Calculated properties

Formula	Symmetry	System	Functional	Remark	Result
outward diffusion of O at the Cu(100) surface	-	the most weakly bound atom of an adsorbed layer of 5.1 O atoms/nm² (3 per cell), with the others left on the surface, from its most stable site 2.15 to 4.3 Å deep to that up to 2.15 Å deep	r²SCAN+rVV10 on rescaled rev-vdW-DF2 geometries	not checked against measurements; not the effective barrier, as the route passes a lower minimum that would trap the atom	energy of the saddle point relative to the starting site (without zero-point energy) 0.35 eV
m-HfO<sub>2</sub>(001)/a-SiO<sub>2</sub> heterostructure	-	O vacancy (charge 0; 0.7 Å into the monoclinic HfO2 from the interface; nearest its centre are Hf at 1.7 Å, Hf at 1.7 Å and O at 2.4 Å) in a stack	PBEsol on HSE06 geometries	atoms' shifts narrowly missed their lab check; one small model of the interface	initial-state O 1s binding-energy shift caused by the defect (one atom 3.3 Å from the defect's centre, the higher in value of 2 sorts there) -0.01 eV; initial-state O 1s binding-energy shift caused by the defect (one atom 3.5 Å from the defect's centre) -0.26 eV; initial-state Hf 4f binding-energy shift caused by the defect (one atom 3.7 Å from the defect's centre) 0.03 eV
rupture of the Si–N linkage of Si(NHSiH<sub>3</sub>)(OH)<sub>2</sub>-NHSiH<sub>3</sub>, a molecular model of silicon nitride, by F⁻ together with NH<sub>4</sub>⁺ in aqueous medium	-	3 additional explicit water molecules, 1 M preassociated etchant, associative pathway	LC-ωPBE-D3(BJ)/SMD//B3LYP-D4	this method missed its lab check	Gibbs energy of the product complex relative to the separated reactants (25 °C) -1.6 kJ/mol
Si<sub>2</sub>H<sub>6</sub>* dissociation into SiH<sub>3</sub>SiH<sub>2</sub>* and H* on the Si-terminated (112) surface of tetragonal WSi<sub>2</sub> with 8.0 preadsorbed Cl atoms per nm²	-	A = 1.24 nm²	r²SCAN+rVV10//rev-vdW-DF2	the same calculation in rev-vdW-DF2 missed its lab check on clean surfaces' barriers; the surface itself rearranges; the layer has a lower arrangement that the search missed; the saddle has no imaginary mode on a rigid slab; may include a further rebuilding of the surface	activation barrier from the adsorbed reactant 0.49 eV
H interstitial in amorphous In-Hf-Zn-O (In:Hf:Zn = 3:1:2)	-	site average, E<sub>F</sub> at the conduction-band edge, referenced to ½H<sub>2</sub>	HISS	a learned potential made the glass; not checked against measurements	formation energy (charge +1) -0.16 eV; formation energy (charge -1, counting only the hydride at -1) 0.32 eV
Ge–Ge oxidation in Ge(GeH<sub>3</sub>)<sub>3</sub>–GeH<sub>3</sub> (Ge cluster model) by ClO⁻(aq)	-	3 extra explicit waters, c(etchant) = 1 mol/L, oxidation in one step	ωB97M-V/SMD//B3LYP-D4	this method missed its lab check; only the oxidant's O transfer was searched, and its Cl transfer may be much faster; ωB97M-V's barriers for Ge and SiGe are far above those from measured etch rates	gas-phase electronic part of the Gibbs energy barrier at 25 °C -7.2 kJ/mol; continuum solvation part of the Gibbs energy barrier at 25 °C 53.3 kJ/mol; zero-point part of the Gibbs energy barrier at 25 °C 6.4 kJ/mol; thermal enthalpy part of the Gibbs energy barrier at 25 °C 0.0 kJ/mol; entropic (-TΔS) part of the Gibbs energy barrier at 25 °C 59.5 kJ/mol
monoclinic (P21/c) ZrO2 with Ta on 6.25% of the cation sites and N on 3.12% of the anion sites	-	stress-free, one quasi-random Zr30Ta2O62N2 cell	HSE06 on r²SCAN+rVV10 geometries	not checked against measurements	energy relative to the polar Pca21 phase -69.4 meV per formula unit
α-quartz SiO2	P3221	Mg on Si's site next to a vacancy of O, net spin 0 μB at charge 0 and 1 μB at charge -1, in a metastable form at charge -1	r2SCAN	one vibration describes it poorly; from an extrapolated curve; such values missed their lab check	Huang Rhys factor (charge -1, from the geometry of charge 0) 170
bare (110)-oriented tantalum surface	-	ordered monolayer of the sulfonic acid C8H18O3S (R-SO3H → RSO3* + ½ H2, R = octyl), coverage 4.35 molecules nm⁻², 1 per surface cell	optB88-vdW on rev-vdW-DF2 geometries	this kind of calculation missed its lab check; such changes were mostly too negative; noisy by about 0.05 eV; its size may be too small, as electrons can leak through the layer	change in work function on coating -3.41 eV
elemental ruthenium	P6<sub>3</sub>/mmc	Cu-S complex formed by replacing two Ru atoms with one Cu and one S, supercell of 96 sites, pair 4.81 Å apart on sites 4.27 Å apart, no host atom adjacent to both	PBEsol on rescaled r²SCAN geometries	the same calculation in r2SCAN missed its lab check on indium's pairs in Cu and Ag	binding energy (positive if they attract) 0.001 eV
AlCl3 adsorbed on Al/Co-terminated CoAl(110) precovered with 6.6 Cl per nm²	-	0.91 nm² cell	rev-vdW-DF2	the layer rearranges into a higher form than its reference, and a lower one may exist; an adsorbed state may be short-lived	net Bader charge on the adsorbate -0.29 e; work function change on adsorption 0.54 eV; highest harmonic wavenumber of the adsorbate 493 cm-1
amorphous NbN with one added K atom	-	inserted into the largest voids, then relaxed, average over sites	PBEsol on r²SCAN geometries	the same calculation in r2SCAN missed its lab check; a learned potential made the glass; some hops end in hardly any well; the glass settled further at some sites; single hops understate the barrier to diffusion	barrier of the easiest single hop 3.62 eV; solution energy at the easiest hop's saddle (against bulk K) 5.67 eV
SiH<sub>4</sub> adsorbed on the F-precovered (9.7 nm⁻²), Si-terminated (112) surface of tetragonal MoSi<sub>2</sub>	-	A = 1.24 nm²	rev-vdW-DF2	the surface itself rearranges; may include a further rebuilding of the surface	longest Si-H bond length within the adsorbate 1.51 Å
(0001) surface of β-Si<sub>3</sub>N<sub>4</sub>, bare then rearranged, with 1.3 sites per nm² where 2 N were replaced by 3 O	-	cell area 1.50 nm²	HSE06//r²SCAN+rVV10	a rebuilt layer, which a real surface needn't reach	shift of the vacuum level from the unmodified surface (against the potential deep in the slab) 0.28 eV
iridium(IV) oxide	P4<sub>2</sub>/mnm	S in an interstitial position, lowest-energy site, kick-out configuration with S on the O site, S coordinated by 1 O, host O displaced from lattice sites	r2SCAN	-	Bader charge of S 0.70 e; Bader volume of S 11.0 Å³
Al(CH3CH(CH2)CH3)2(CH2CHCH2) adsorbed on Al-terminated Ni2Al3(10-11)	-	-	rev-vdW-DF2	this method missed its lab check; some starts fell apart, so it may be short-lived	adsorption energy (negative if bound) -2.44 eV; formation energy (against Al(s), CH4(g) and H2(g)) 6.04 eV
free-standing (101) slab of tetragonal (P42/nmc) ZrO<sub>2</sub> with 6 cation layers	-	(hkl) relative to a 3.6 Å × 3.6 Å × 5.2 Å cell, 1 × 2 in-plane supercell, adsorbate-free, 2 Al on Zr sites with 1 V_O per 91 Å² cell, dopants one cation layer below the surface	one-shot HSE06 on r²SCAN+rVV10 orbitals and geometries	not checked against measurements; includes a move of the O vacancy to the surface; the k-mesh can miss a band edge	ionisation energy (face near the dopants) 7.53 eV; ionisation energy (far face) 8.05 eV; electron affinity (face near the dopants) 1.85 eV; electron affinity (far face) 2.38 eV; calculated band gap (counting any surface states) 5.67 eV
bare (111)-oriented rhodium surface	-	Si atom (in a molecule with no bond to the surface; bonded to 3 H and N) of intact adsorbed SiH3(NiPr2), at a coverage of 1.01/nm²	r²SCAN on r²SCAN+rVV10 geometries	at best metastable, as a reacted form is lower	Bader charge of Si (ground state) 2.73 e
clean α-Al<sub>2</sub>O<sub>3</sub>(0001)	-	reaction AlCl3* + PEt3(g) → AlCl3(PEt3)* at a top Al atom (originally bonded to 3 O), cell area 1.37 nm²	r²SCAN+rVV10	not checked against measurements; a state may be metastable	reaction energy of the ligand's uptake 0.95 eV
CpAl(N(CH<sub>3</sub>)<sub>2</sub>)2 on Al/Ru-terminated RuAl(110)	-	-	detailed balance with unit sticking on r²SCAN+rVV10//rev-vdW-DF2	the same calculation in rev-vdW-DF2 missed its lab check on binding energies; an adsorbate's ring lies on the surface, and has nearly left its metal; the slab's lower magnetic state isn't used	log10 of the desorption rate constant in s⁻¹ (200 °C) -24.9; log10 of the desorption rate constant in s⁻¹ (300 °C) -16.7; log10 of the desorption rate constant in s⁻¹ (400 °C) -10.9
gaseous SiH(NEt2)2	-	name: bis(diethylamido)hydridosilicon	binary-encounter-Bethe (BEB) theory on G0W0 levels//ωB97X-D3(BJ)	this method missed its lab check	peak total electron-impact ionization cross section 32.9 Å²
amorphous GaZnO_x (Ga/Zn = 2/1)	-	Ga atom (with a share of the trapped electrons; neighbours O at 1.85, 1.90 and 1.93 Å; nearest metal Ga at 2.53 Å; 3.07 Å from the defect) at an O vacancy holding one H (charge -1; as H on metal; the missing O was bonded to 2 Ga and 1 Zn; nearest metals Ga at 1.8 Å, Ga at 1.9 Å, Ga at 3.1 Å, Ga at 3.1 Å and Zn at 3.3 Å)	HSE06 ΔSCF on r²SCAN geometries	not checked against measurements; a learned potential made the glass; metals trap two of the electrons; without the cell's charged background, about 0.2 eV higher per unit of positive charge	core-level Ga 2p binding-energy shift (relative to its element's mean in the defect-free film) -0.47 eV
amorphous GaZnO_x (Ga/Zn = 1/2)	-	Zn atom (bonded to 3 O; 3.90 Å from the defect) at interstitial H (charge -1; as H on metal; nearest metals Zn at 1.6 Å, Zn at 1.7 Å, Zn at 2.9 Å, Zn at 3.1 Å and Ga at 3.2 Å)	r2SCAN	such values missed their lab check; a learned potential made the glass; usually not the lowest form at this charge	quadrupole coupling C_Q of ⁶⁷Zn 55.6 MHz; field-gradient asymmetry η 0.44
Sn(NMe2)4 adsorbed on bare bixbyite In2O3(111)	-	coverage 0.56 × 10¹⁴ cm⁻², molecular state	r²SCAN+rVV10	a bond of the surface opens	shortest bond from adsorbate N to surface In 2.32 Å; shortest bond from adsorbate Sn to surface O 2.19 Å; largest change in Sn-N bond length on adsorption 0.146 Å; largest change in C-N bond length on adsorption 0.033 Å; largest change in C-H bond length on adsorption -0.013 Å
gas-phase dissociative electron attachment e⁻ + MoO2Cl(NMe2) → MoO2(NMe2) + Cl⁻	-	-	CCSD(T)//ωB97X-D3(BJ)	not checked against measurements; some of this molecule's thresholds have a large triples correction	thermochemical threshold energy at 0 K 0.81 eV
gaseous V(NtBu)F3	-	name: (tert-butylimido)trifluorovanadium	r²SCAN-D4//ωB97X-D3(BJ)	not checked against measurements	vertical electron affinity 0.67 eV; adiabatic electron affinity 1.58 eV; anion vertical detachment energy 2.23 eV
gas-phase dissociation CuCl(C2Me2) → CuCl + MeC≡CMe	-	C2Me2: 2-butyne	CCSD(T)//ωB97X-D3(BJ)	not checked against measurements	bond dissociation energy at 0 K 1.95 eV
(EtCp)Rh(CO)2 + CH<sub>3</sub>OH gas-phase protolysis to Rh(CH<sub>3</sub>O)(CO)<sub>2</sub> + EtCpH	-	EtCpH: 1-ethylcyclopentadiene	ωB97X-D3(BJ)	-	activation entropy at 298 K and 1 bar (from separated reactants, singlet path) -171.3 J/(mol K); zero-point contribution to the activation enthalpy (from separated reactants, singlet path) -7.9 kJ/mol
the aqueous cleavage of the Si-Br bond of Si(SiH3)3-Br (a cluster model of silicon after a halogen's etch) by OH⁻	-	6 further explicit waters, etchant at 1 mol/L, direct path with no adduct	r²SCAN-D4/SMD//B3LYP-D4	this method missed its lab check; no saddle was found, so a constrained structure stands in for it	Gibbs energy of the transition state relative to the separated reactants (Si-O forms, Si-Br breaks and 2 H transfers, 25 °C) 31.3 kJ/mol
amorphous Al2SiO5	-	reaction Al-O + H2 → Al-H + H-O of one molecule with one Al-O bond, at one 1.76 Å bond picked as typical, with the attacked Al bonded to 4 O, and the leaving O to 3 Al at angles of 114° and 128° to the bond	r²SCAN+rVV10	a learned potential made the glass	zero-point correction to the energy of the molecule beside the bond before it reacts (relative to the free gas and the empty glass) 0.11 eV
H<sub>2</sub> on C<sub>6</sub>H<sub>6</sub>-precovered Mo(321) (1.8 C<sub>6</sub>H<sub>6</sub>/nm²)	-	A = 1.67 nm²	RPBE//rev-vdW-DF2	the same calculation in rev-vdW-DF2 missed its lab check on clean surfaces; it may split as it lands	adsorption energy (negative if bound) -0.04 eV
monoclinic hafnium(IV) oxide	-	O-site vacancy next to Sr replacing Hf, charge state +1, total spin 1/2, O site with CN = 3 (avg. O–Hf 2.08 Å), point group ≈ C1	r²SCAN on HSE06 geometries	this charge is never the stable one	net spin on all the Hf atoms -0.04 electrons; net spin on all the O atoms 1.03 electrons; net spin on all the Sr atoms 0.01 electrons